{"compound": "beta-Si3N4", "system": "arsenic atom occupying a nitrogen lattice site, N site surrounded by 3 Si atoms averaging 1.74 Å away, m_tot(q = -2) = 0 μB, m_tot(q = -3) = 1 μB", "method": "hybrid DFT (HSE06)", "remark": "it has rearranged away from the named sites; one charge is never the lowest (negative U); such values missed their lab check", "Franck–Condon relaxation energy in charge state -2 after a vertical transition from charge state -3 [eV]": 1.08, "Huang–Rhys factor S for relaxation in charge state -2 from the geometry of charge state -3": 43, "effective phonon energy ħΩ in charge state -2, along the -2/-3 configuration coordinate [meV]": 21, "Franck–Condon relaxation energy in charge state -3 after a vertical transition from charge state -2 [eV]": 1.16, "Huang–Rhys factor S for relaxation in charge state -3 from the geometry of charge state -2": 42, "effective phonon energy ħΩ in charge state -3, along the -2/-3 configuration coordinate [meV]": 24}
{"compound": "monoclinic HfO2", "space_group": "P2_1/c, no. 14", "system": "lanthanum–hydrogen complex (La_Hf–H_i), net magnetization 1 μB (q = -1), 0 μB (q = -2), metastable geometry for q = -1", "method": "DFT (r2SCAN)", "remark": "one charge is never the lowest (negative U); such values missed their lab check", "Franck–Condon relaxation energy in charge state -1 after a vertical transition from charge state -2 [eV]": 1.35, "Huang–Rhys factor S for relaxation in charge state -1 from the geometry of charge state -2": 53, "effective phonon energy ħΩ in charge state -1, along the -1/-2 configuration coordinate [meV]": 22, "Franck–Condon relaxation energy in charge state -2 after a vertical transition from charge state -1 [eV]": 1.98, "Huang–Rhys factor S for relaxation in charge state -2 from the geometry of charge state -1": 63, "effective phonon energy ħΩ in charge state -2, along the -1/-2 configuration coordinate [meV]": 28}
{"compound": "c-Si", "system": "technetium interstitial, total magnetic moment 1 μB for q = 0 and 2 μB for q = -1", "method": "DD-r2SCAN", "remark": "such values missed their lab check", "Franck–Condon relaxation energy in charge state 0 after a vertical transition from charge state -1 [eV]": 0.02, "Huang–Rhys factor S for relaxation in charge state 0 from the geometry of charge state -1": 0.59, "effective phonon energy ħΩ in charge state 0, along the 0/-1 configuration coordinate [meV]": 29, "Franck–Condon relaxation energy in charge state -1 after a vertical transition from charge state 0 [eV]": 0.02, "Huang–Rhys factor S for relaxation in charge state -1 from the geometry of charge state 0": 0.58, "effective phonon energy ħΩ in charge state -1, along the 0/-1 configuration coordinate [meV]": 29}
{"compound": "4H-SiC", "system": "vacancy–vacancy complex (V_Si–V_Si), at the h site of Si and the k site of Si, spin moment 6 μB in charge state -2 and 5 μB in charge state -3, metastable in charge states -2 and -3", "method": "HISS", "remark": "the same atoms are lower as another defect; the pair isn't bound at some charges; such values missed their lab check", "Franck–Condon relaxation energy in charge state -2 after a vertical transition from charge state -3 [eV]": 0.39, "Huang–Rhys factor S for relaxation in charge state -2 from the geometry of charge state -3": 5.7, "effective phonon energy ħΩ in charge state -2, along the -2/-3 configuration coordinate [meV]": 61, "Franck–Condon relaxation energy in charge state -3 after a vertical transition from charge state -2 [eV]": 0.42, "Huang–Rhys factor S for relaxation in charge state -3 from the geometry of charge state -2": 5.6, "effective phonon energy ħΩ in charge state -3, along the -2/-3 configuration coordinate [meV]": 68}